When one H2O molecule in Sc2O3 glass (most stable location in one simulation box, center-to-nearest-atom distance in undisturbed glass: 2.03 Å, shortest contact: H···O 1.34 Å) is calculated with r2SCAN+rVV10 (remark: not checked against measurements; a learned potential made the glass; bonds of the glass change; for the intact gas, which may also react with the glass), the insertion energy (from the gas phase, negative when bound) is -0.10 eV and the change in zero-point energy on dissolution is 0.06 eV.
When the initial uptake of (cyclopentadienyl)tris(dimethylamido)hafnium with no inhibitor on bare Cu(111) versus amorphous Ta2O5 with 4.7 OH per nm² (precursor at 10 Pa) is calculated with transition-state theory on rev-vdW-DF2//r2SCAN+rVV10 (no better than guessing on published processes) (remark: this method missed its lab check on sticking probabilities; first steps on ideal surfaces, not a film's selectivity; one patch of a glass that a learned potential made; the slab has a lower form; this approach missed its lab check on selectivity; uptake on Cu(111) may be too high; uptake on Ta2O5 may be too high), the log10(R_Cu(111)/R_Ta2O5) for uptake at 150 °C is -1.6, the log10(R_Cu(111)/R_Ta2O5) for uptake at 250 °C is -2.5 and the log10(R_Cu(111)/R_Ta2O5) for uptake at 350 °C is -3.1.
When an O atom (bonded to 2 Ga and 2 Zn; to 2 Ga and 1 Zn without the defect; 2.92 Å from the defect) at an O vacancy (charge +2; the missing O was bonded to 1 Ga and 2 Zn; nearest metals Zn at 2.1 Å, Ga at 2.5 Å, Zn at 2.5 Å, Ga at 2.6 Å and Ga at 3.7 Å) in a-GaZnO (Ga:Zn = 1:2) is calculated with r2SCAN meta-GGA (remark: not checked against measurements; a learned potential made the glass; without the cell's charged background, about 0.2 eV higher per unit of positive charge; with the core hole its sign may differ), the initial-state O 1s core-level binding energy shift relative to the O average in the defect-free film is 0.71 eV and the O 1s binding energy shift without final-state effects, relative to the same atom in the absence of the defect is 0.42 eV.
When Al2BaSi2 (Cmcm, orthorhombic) (r²SCAN geometry, a < c < b setting) is calculated with r2SCAN + Boltzmann transport with a constant mean free path (remark: this method missed its lab check), the low-field Hall coefficient R0 for H ∥ a at T = 295 K is 0.243 ×10⁻¹⁰ m³/C, the ordinary Hall effect (OHE) coefficient in a weak b-axis magnetic field at 295 K (negative for electrons) is -28.0 ×10⁻¹⁰ m³/C, the initial slope dρ_H/dB of the ordinary Hall resistivity at 295 K for B ∥ c (negative if electron-like) is -6.87 ×10⁻¹⁰ m³/C and the directionally averaged low-field Hall coefficient R0 at T = 295 K is -11.5 ×10⁻¹⁰ m³/C.
When the band of the bend of SiH bonded to three Si (2 modes per cell) at the reacting site after the step SiHCl3(g) → SiCl3* + H* (at the two atoms of one dimer (bare Si and bare Si)) on clean 2×1-reconstructed Si(001) surface (2.4 nm² per periodic cell) is calculated with rev-vdW-DF2 (remark: the product may have lower forms), the intensity-weighted mean harmonic frequency is 591 cm⁻¹.
We ran DFT (PBEsol) on polarite (BiPbPd2) (at the r2SCAN equilibrium geometry, lattice constants ordered b < a < c) and found that its ballistic-limit conductance per cross-sectional area, current crossing the (001) plane is 0.331 ×10¹⁵ S/m², its ballistic-limit conductance per cross-sectional area, current crossing the (100) plane is 0.364 ×10¹⁵ S/m², its ballistic-limit conductance per cross-sectional area, current crossing the (010) plane is 0.391 ×10¹⁵ S/m², its ballistic-limit conductance per cross-sectional area, current crossing the (110) plane is 0.409 ×10¹⁵ S/m², its ballistic-limit conductance per cross-sectional area, current crossing the (101) plane is 0.372 ×10¹⁵ S/m² and its ballistic-limit conductance per cross-sectional area, current crossing the (011) plane is 0.372 ×10¹⁵ S/m².
We ran ωB97X-D3(BJ) on gaseous BH2⁻ (triplet, anion of: boron dihydride) (remark: a ground state's spin is unsure) and found that its B–H interatomic distance (central atom to ligand) is 1.207 Å and its angle H-B-H is 129 degrees.
We ran r2SCAN+rVV10 on wurtzite-structure Al0.83Sc0.17N with 8.33% of its cation sites occupied by In (zero stress, single Al36Sc8In4N48 SQS, homogeneous polarization switching via the nonpolar h-BN-like phase) and found that its transition-state volume per cation is 21.49 Å3, its transition-state c/a ratio is 1.279 and its calculated band gap Eg (at the transition state) is 2.67 eV.
We ran r2SCAN+rVV10 on the reaction C4H12NOSi* + H2 → C4H13NOSi + H* at a full inhibitor layer of bis(dimethylamino)dimethylsilane (bound by SiMe2(NMe2)2 + H* → SiC4H12N* + C2H7N; 1.7 per nm²) on amorphous HfO2 with 6.7 OH per nm² (1.19 nm² cell) (remark: this method missed its lab check on layers' densities and losses; one patch of a glass that a learned potential made) and found that its activation energy from the adsorbed state is 1.45 eV, its TS energy relative to separated reactants is 1.40 eV, its reaction energy from the separated reactants to the adsorbed products is 0.89 eV, its reaction energy from the separated reactants to the separated products is 2.49 eV and its energy of desorption of the volatile product is 1.61 eV.
We ran HSE06 on r2SCAN geometries on an O atom (bonded to 1 In and 2 Ga; 3.95 Å from the defect) at interstitial H (charge -1; as H on metal; nearest metals In at 1.8 Å, Zn at 2.7 Å, Zn at 2.7 Å, Ga at 2.9 Å and Ga at 3.3 Å) in low-density a-InGaZnO4 model with ρ = 5.24 g·cm⁻³ (remark: such values missed their lab check; a learned potential made the glass; usually not the lowest form at this charge) and found that its ¹⁷O QCC (C_Q) is 5.69 MHz.
When an O atom (bonded to 2 Ga and 1 Zn at 1.90 to 1.98 Å) in amorphous InGaZnO_x (In/Ga/Zn molar ratio 1/3/2) (pristine, quenched model 1) is calculated with r2SCAN meta-GGA (remark: such values missed their lab check; a learned potential made the glass), the ¹⁷O QCC (C_Q) is 4.64 MHz and the η (EFG) is 0.63.
When an interstitial N atom in rhodium aluminide (Pm-3m, cubic) (N2 partial pressure of 1 bar, provided no compound precipitates) is calculated with r2SCAN+rVV10 on rescaled r2SCAN geometries (remark: not checked against measurements), the log₁₀ solubility of N (N/host atomic ratio) at 100 °C is -43.1, the log₁₀ solubility of N (N/host atomic ratio) at 400 °C is -25.6 and the log₁₀ solubility of N (N/host atomic ratio) at 800 °C is -17.4.
We ran r2SCAN+rVV10 on one Sr atom on free-standing pristine monolayer 1T-ZrS2 (remark: this method missed its lab check) and found that its adsorption energy at the most stable site, relative to the isolated atom (positive = bound) is 4.14 eV and its ΔE at the most stable site vs. bulk Sr is -2.16 eV.
We ran scalar-relativistic CCSD(T) on an isolated Xe⁰–Tl⁰ atom pair (lowest potential curve found, separated-atom asymptote set to zero) (remark: not checked against measurements) and found that its energy relative to the separated atoms at R = 0.45 Å is 6497.2 eV, its energy relative to the separated atoms at R = 0.5 Å is 4731.0 eV, its energy relative to the separated atoms at R = 0.6 Å is 2667.8 eV, its energy relative to the separated atoms at R = 0.7 Å is 1558.9 eV, its energy relative to the separated atoms at R = 0.9 Å is 606.3 eV and its energy relative to the separated atoms at R = 1 Å is 387.5 eV.
We ran PBE0-D3(BJ)/SMD//B3LYP-D4 on the aqueous cleavage of the Si-Cl bond of Si(SiH3)3-Cl (a cluster model of silicon after a halogen's etch) by F⁻ (6 further explicit waters, etchant at 1 mol/L, associative path) (remark: this method missed its lab check; the change with temperature is unreliable; rough, as its top isn't a saddle) and found that its log10 of the per-bond transition state theory rate in s⁻¹ at 80 °C in 1 M etchant is 5.4.
When tricarbonyl(trimethylenemethane)ruthenium adsorbed on a full inhibitor layer of butanal (bound by butanal → C4H7O* + H*; 3.8 per nm²) on clean TiSi2(001) with the C54 structure (in-plane cell area 1.57 nm²) is calculated with optB88-vdW//r2SCAN+rVV10 (remark: not checked against measurements; the inhibitors move aside, over an unknown barrier; the slab has a lower form), the ΔE_ads for the molecularly adsorbed state (negative = stable) is -0.90 eV.
We ran TASK on oxygen vacancy (V_O) close to the interface between amorphous HfO2 and amorphous In3GaZn2O8 (in the amorphous In3GaZn2O8, 0.5 Å away from interface 1) (remark: one site in one model; a metastable level in HSE06; the glass itself may hold the carrier; a lower structure may be missing; the same calculation in HSE06 missed its lab check) and found that its (+2/+1) charge transition level above the VBM of amorphous In3GaZn2O8 is 1.62 eV.
When the aqueous cleavage of the In-O bond of In(OH)2(H2O)-OIn(OH)2(H2O) (a cluster model of In2O3) by HF with H3O⁺ (3 further explicit waters, etchant at 1 mol/L, its parts already together, an alternative to the lowest path found, a path on which the metal first binds the new group) is calculated with ωB97M-V/C-PCM//B3LYP-D4 (remark: this method missed its lab check; the metal has fewer neighbors than in many solids, so may react far more easily than its film; the metal may hold too few waters; ωB97M-V's barriers on metals are below measured ones; forms with a further bridge, which can be much lower, were left out), the Gibbs free energy of activation ΔG‡ at 25 °C for the greatest climb from the reactants or any previously reached minimum is 82.5 kJ/mol.
We ran HSE06 hybrid DFT on Hf on Mo's site beside a vacancy of Te in free-standing monolayer 2H-MoTe2 (remark: the spin is unsure; may be a broken-symmetry spin state; such sites, shapes and spins missed their lab check) and found that its total spin magnetisation (q = 0) is 0.0 Bohr magnetons.
When SiMe3(NMe2) adsorbed on β-Si3N4(0001) with 6.0 NH2 and 6.0 NH per nm² (non-dissociative adsorption, θ = 0.67 nm⁻²) is calculated with RPBE-D3//r2SCAN+rVV10 (remark: not checked against measurements), the binding energy to the surface (negative if bound) is -0.57 eV.
When an F atom (bonded to 2 Zr of the surface) of reacted SiF4 (split into F3Si (on O and Zr) and F (on Zr)) on clean m-ZrO2(-111) (surface coverage 0.75 nm⁻²) is calculated with PBEsol ΔSCF on r2SCAN+rVV10 geometries (remark: its lab check passed, but had no case like this; other products may be lower), the F 1s binding energy (referenced to the vacuum level of the adsorbate-free surface, calibrated to one measured line) is 689.14 eV.
We ran rev-vdW-DF2 on the reaction NH3* → NH2* + H* on Mo(110) precovered with 2.3 (Cp) per nm² (1.75 nm² cell) (remark: not checked against measurements) and found that its reaction energy with each species adsorbed separately is -0.96 eV.
When the gas-phase dissociative ionization e⁻ + InMeF2 → InMeF⁺ + F + 2 e⁻ is calculated with PBE0-D3(BJ)//ωB97X-D3(BJ) (remark: not checked against measurements), the thermochemical threshold at 0 K is 11.79 eV.
When gaseous La(SH)⁻ (doublet, anion of: (sulfanyl)lanthanum) is calculated with ωB97X-D3(BJ), the La–S distance is 2.726 Å.